With PBE+D3, we obtain for copper mercury tin sulfide (Cu₂HgSnS₄) (Pmn2₁, orthorhombic) (remark: doubtful: it includes the strain energy of another functional's geometry) an E − E(I-42m) of 6.23 meV/atom.